Calculated properties

At the LAK on r2SCAN geometries level, an H atom (of a hydroxyl; nearest O at 0.967 and 2.46 Å; its O has Ga at 1.98 Å (which has 5 O), Zn at 2.04 Å (5 O), Ga at 2.26 Å (5 O)) at interstitial H (charge +1; as a hydroxyl; nearest metals Zn at 2.4 Å, Ga at 2.6 Å, Ga at 2.6 Å, In at 3.1 Å and Zn at 3.2 Å) in underdense amorphous InGaZnO4 of density 5.53 g/cm³ (remark: such values missed their lab check, which had only other elements; a learned potential made the glass) shows a nuclear quadrupole coupling constant C_Q of ²H of 0.298 MHz and an asymmetry parameter η of the electric field gradient tensor of 0.03. According to r2SCAN + T-matrix and Boltzmann transport, the Zn interstitial in GaN (+2 charge state, 1 × 10²⁰ defects per cm³, excluding scattering by free carriers, isotropic average) (remark: this method missed its lab check on dopants that give free carriers; the defect's scattering is probably a little low) has a lattice thermal conductivity κ_L at 300 K for a boundary mean free path of 20 nm of 14.2 W/(m·K), a lattice thermal conductivity κ_L at 300 K for a boundary mean free path of 100 nm of 28.0 W/(m·K) and a lattice thermal conductivity κ_L at 300 K for a boundary mean free path of 1000 nm of 51.4 W/(m·K). At the PBEsol ΔSCF on r2SCAN+rVV10 geometries level, a surface Al atom (bonded to 5 O and F; 3.2 Å below the surface's top heavy atom; one of 14 alike) of fluorinated α-Al2O3(0001), with 5.1 terminal F and 5.1 bridging F per nm² (remark: its lab check passed, but had no case like this) shows an aluminum 2p3/2 core-electron binding energy shift (ΔCEBE) from the same level in the substrate of -0.11 eV. According to HSE06 on r2SCAN geometries, a Ga atom (neighbours O at 1.81, 1.87 and 1.92 Å; nearest metal Zn at 2.79 Å; 2.84 Å from the defect) with the most spin in its sphere at an O vacancy holding one H (charge 0; as H on metal; the missing O was bonded to 2 Ga and 1 Zn; nearest metals Zn at 1.8 Å, Ga at 1.9 Å, Zn at 2.5 Å, Ga at 2.8 Å and Ga at 3.3 Å) in a-GaZnO (Ga:Zn = 1:1) (remark: not checked against measurements; a learned potential made the glass; this method's Ga and In couplings were 30 to 70% too small in two measured radicals; the isotropic part lacks core polarization; this form is never the stable one in HSE06) has a ⁶⁹Ga Fermi-contact hyperfine constant of 2787 MHz, a gallium-69 principal hyperfine value of least magnitude of 2707 MHz, a principal value of A(⁶⁹Ga) with the second-largest magnitude of 2709 MHz and a ⁶⁹Ga HFC tensor principal value of greatest magnitude of 2945 MHz. According to PBEsol, Pca2₁ ZrO2 (single-domain (011) epitaxial film at +1% in-plane biaxial strain, 1 ∥ long axis, 3 ∥ polarization defined relative to the fluorite phase) (remark: not checked against measurements) has an elastic modulus C11 of 329 GPa, an elastic modulus C22 of 360 GPa, an elastic modulus C33 of 355 GPa, an elastic modulus C23 of 117 GPa, an elastic modulus C13 of 96 GPa and an elastic modulus C12 of 126 GPa. According to r2SCAN+rVV10, an Al_2 cluster adsorbed on the α-cristobalite SiO2(101) surface at a coverage of 4.9 single silanols/nm² (lowest-energy isomer identified, without surface reaction) (remark: this method missed its lab check) has an average adatom–adatom binding energy per atom of the cluster, isolated-adatom reference (positive = attractive) of 0.56 eV, a binding energy of one atom to the rest of the adsorbed cluster, relative to an isolated adatom (positive if bound) of 1.12 eV, a formation energy per atom with respect to bulk metal of 2.46 eV and a cohesive energy per atom of the adsorbed cluster, including its bonding to the surface, vs. free atoms (positive = bound) of 1.28 eV. At the HSE06 on r2SCAN geometries level, an O atom (bonded to 2 In and 1 Ga; 3.75 Å from the defect) at interstitial H (charge +1; as a hydroxyl; nearest metals In at 2.6 Å, Zn at 2.6 Å, In at 2.7 Å, In at 2.8 Å and Ga at 3.2 Å) in amorphous In-Ga-Zn oxide (In:Ga:Zn = 4:1:1) (remark: such values missed their lab check; a learned potential made the glass) shows a nuclear quadrupole coupling constant C_Q of ¹⁷O of 6.22 MHz. According to HSE06, interstitial H near the interface of ZrO2/SiO2 on Si(001) (6.5 Å into the Si from interface 1, the upper (001) face of Si against SiO2, bonded to 2 Si at charge +1, bonded to 1 Si at charge -1) (remark: one site in one model; its depth differs with its charge) has a M_tot (spin) for charge state +1 of 0.00 μ_B, a nearest-neighbour distance of the H atom (H–Si), q = +1 of 1.596 Å and a Q(H) from IAO analysis, charge state +1 of -0.13 e. At the ωB97M-V without VV10//ωB97X-D3(BJ) level, gaseous GaCl3(NMe3) (name: trichloro(trimethylamine)gallium) shows a μ_tot of 6.65 D. At the r2SCAN level, substitutional Mg on the Hf site next to the H interstitial in monoclinic HfO2 (P21/c) (ground-state structure at each charge state q) (remark: not checked against measurements) shows a minimum eigenvalue of the elastic dipole tensor P(q = -1), electron chemical potential at the VBM (positive for a defect that expands the host) of -3.1 eV, an intermediate principal component of the defect elastic dipole in charge state -1, Fermi energy at the valence-band maximum, positive for a defect that expands the host of -0.1 eV and a highest principal component of the elastic dipole tensor, P_max (charge state -1, Fermi level at the valence band maximum, positive for expansion of the host) of 5.8 eV. According to ωB97M-V/SMD//B3LYP-D4, the aqueous cleavage of the Sn-O bond of Sn(OH)3-OZn(OH)(H2O)2 (a cluster model of an oxide of In, Ga, Zn or Sn, such as IGZO or ITO) by H2O2 (keeping its O-O bond) (3 further explicit waters, etchant at 1 mol/L, a path on which the metal first binds the new group) (remark: this method missed its lab check; includes the metal's uptake of water; the metal may hold too few waters; forms with a further bridge, which can be much lower, were left out) has an electronic energy of the product complex relative to the isolated reactants of -122.4 kJ mol⁻¹. At the HSE06 on r2SCAN+rVV10 geometries level, m-phase HfO2 (P21/c) with a tellurium content of 12.5% of all cations (fully relaxed Hf28Te4O64 supercell, one special quasi-random structure) (remark: not checked against measurements) shows a highest occupied state relative to that of the ferroelectric Pca2_1 phase (anion alignment) of 0.10 eV and a conduction-band offset relative to the polar Pca21 phase (anion-aligned) of -0.19 eV.